| Crystal | Symmetry | System | Method | Result |
|---|---|---|---|---|
| monoclinic In3Ir5S12 | #15 | temperature: 300 | r²SCAN+rVV10 | max. principal κ_L (300 K, BTE, r2SCAN) 11.91 W/m·K; lattice contribution to the thermal conductivity at 300 K (directional average, single isotope per element, r2SCAN + BTE) 11.35 W/m·K; four-phonon scattering fraction for heat-carrying modes at 300 K from the Boltzmann transport equation with r2SCAN 3.5 %; phonon MFP at 50% of cumulative κ_L at 300 K from the Boltzmann transport equation with r2SCAN 198.3 nm; lattice thermal conductivity along the a axis at 300 K from the Boltzmann transport equation with r2SCAN 11.88 W/m·K; lattice contribution to the thermal conductivity along b at 300 K (Boltzmann transport, r2SCAN meta-GGA) 11.66 W/m·K |
| cubic Mg3Sb | #221 | without spin polarization | DFT-r2SCAN | E_f -0.19 eV/atom |
| tetragonal germanium ditelluride (GeTe2) | #142 | temperature: 300 | DFT-r2SCAN | r2SCAN BTE lattice thermal conductivity along c at 300 K 0.30 W/m·K |
| tetragonal Mg2InGa4 | #139 | - | r²SCAN, for the best-conducting or the mean polarisation | lowest plasmon energy ħω_p (highest-conductivity or averaged polarization) 13.09 eV |
| PtPS | Pbcn | - | Meep, on r²SCAN with the gap of HSE06 | 248 nm extinction ratio as a wire-grid polarizer 42.8 dB; wire-grid transmission for the passed polarisation at 248 nm 40 % |
| orthorhombic InAsSe | #62 | - | r²SCAN+rVV10 | lattice thermal conductivity along the a axis at 300 K from the Boltzmann transport equation with r2SCAN 4.16 W/m·K; lattice contribution to the thermal conductivity along b at 300 K (Boltzmann transport, r2SCAN meta-GGA) 10.87 W/m·K; r2SCAN BTE lattice thermal conductivity along c at 300 K 0.93 W/m·K; phonon MFP at 50% of cumulative κ_L at 300 K from the Boltzmann transport equation with r2SCAN 47.6 nm; lattice contribution to the thermal conductivity at 300 K (directional average, single isotope per element, r2SCAN + BTE) 5.36 W/m·K; four-phonon scattering fraction for heat-carrying modes at 300 K from the Boltzmann transport equation with r2SCAN 10.0 % |
| Sr7Bi2F10 | I4/mmm | - | DFT-r2SCAN | minimum plasma frequency over all directions 0.04 eV; max. eigenvalue of the ω_p tensor 4.18 eV; Drude plasma frequency for E ∥ a 4.18 eV; unscreened plasma frequency along b 4.18 eV; plasma energy along the c direction 0.04 eV; v_F (rms) 10.97 10⁵ m/s |
| tetragonal Si13Se2 | #115 | - | r²SCAN+rVV10 | rigidity modulus 35 GPa; tensile modulus 87 GPa |
| tetragonal SnSiO4 | #141 | wavelength: 248, thickness: 2000, diameter: 80, bias: 5, gap: HSE06, bands: semilocal | a photodiode's simulation (drift-diffusion, with HSE06's gap and AMSET on r²SCAN's bands) | PD bandwidth 1.07 GHz; quantum efficiency η at λ = 248 nm 41 %; product of 3 dB bandwidth and QE 0.44 GHz; saturation current density J_sat 300.2 A/cm² |
| trigonal Co2MoTe6 | #162 | - | DFT-r2SCAN | largest atom-resolved magnetic moment 0.73 μ_B; saturation magnetisation μ_0M_s 0.00 T; unsigned degree of spin polarisation at E_F 80 % |
| monoclinic KTa2RuTe3 | #11 | - | vdW-DF3-opt2 | V/N 26.4 Å³/atom |
| monoclinic Y3ONS2 | #12 | - | DFT-r2SCAN | V/N 19.4 Å³/atom |
| rhombohedral BaCaCd2Sn2P4 | #160 | - | DFT-r2SCAN | theoretical band-gap energy 0.28 eV |
| orthorhombic Li2Ca6Sc4O11 | #47 | - | r²SCAN, from the optical spectrum | free-carrier plasma energy 0.92 eV |
| monoclinic ZnIn3SnN5 | #4 | - | r²SCAN+rVV10 | V/N 14.6 Å³/atom |
| trigonal GeSiC2 | #156 | - | DFT-r2SCAN | calculated density 4.66 g/cc; ΔE vs. competing phases 205 meV per atom; E_coh per atom 5.89 eV/atom |
| tetragonal CoRuN2 | #122 | - | DFT-r2SCAN | largest atom-resolved magnetic moment 0.96 μ_B; saturation magnetisation μ_0M_s 0.19 T; unsigned degree of spin polarisation at E_F 19 %; E(lowest non-FM order) − E(FM) 14 meV per magnetic atom |
| tetragonal HfTa2Nb5 | #123 | without spin polarization | DFT-r2SCAN | calculated density 11.26 g/cc; E_coh per atom 6.76 eV/atom; total DOS at the Fermi energy 1.484 per eV per atom |
| hexagonal ScHfAl | #194 | - | DFT-r2SCAN | rigidity modulus 56 GPa; tensile modulus 140 GPa |
| Cr23C6-type Fe23B6 | Fm-3m | - | DFT-r2SCAN | E_f -0.12 eV/atom |
| tetragonal ZrTiN2 | #141 | spin-orbit: if heavy | anisotropic Eliashberg theory in r²SCAN | superconducting transition temperature from anisotropic Eliashberg theory in r2SCAN, including any correction for spin-orbit coupling 16.8 K |
| orthorhombic Ti4AlSiN2 | #38 | - | DFT-r2SCAN | E_f -1.21 eV/atom |
| cubic LaPt3Se4 | #223 | - | r²SCAN+rVV10 | magnetic moment 0.00 μB per atom |
| monoclinic HfNb2S9 | #11 | - | rVV10 | magnetic moment 0.00 μB per atom |
| cubic Rb4Zn6Ga4SiBi12 | #217 | - | DFT-r2SCAN | calculated density 7.14 g/cc; E_coh per atom 2.22 eV/atom |
| chalcopyrite copper aluminum diselenide | #122 | - | DFT-r2SCAN | rigidity modulus 32 GPa; tensile modulus 83 GPa |
| triclinic Cd2In4Bi | #2 | - | DFT-r2SCAN | calculated density 7.85 g/cc; E_coh per atom 1.97 eV/atom; total DOS at the Fermi energy 0.387 per eV per atom |
| orthorhombic CdAs | #61 | temperature: 900, bands: hse06, carriers: electrons, doping: 19 | strained cells' levels (r²SCAN, without spin-orbit coupling) | CBM deformation potential E_def 3.2 eV |
| orthorhombic lithium metaborate (LiBO2) | #33 | - | an optimally tuned hybrid (PBE-based) | theoretical difference between the minimum direct gap and the fundamental gap with the optimally tuned hybrid functional 0.31 eV; short-range HFX fraction α_SR (tuned) 35.8 %; WF spread Ω for the orbital used to tune the hybrid 1.85 Å² |
| PtHfS4 | P2/m | - | G0W0 with spin-orbit coupling | theoretical band-gap energy 1.63 eV |
| cubic Mn3ScO6 | #206 | - | Meep, on r²SCAN with the gap of HSE06 | WGP extinction ratio at λ = 193 nm 36.9 dB; TM transmittance of the wire grid at 193 nm 23 % |
| rhombohedral Sc4Ru5In | #166 | - | Meep, on r²SCAN | 365 nm extinction ratio as a wire-grid polarizer 38.1 dB; wire-grid transmission for the passed polarisation at 365 nm 63 % |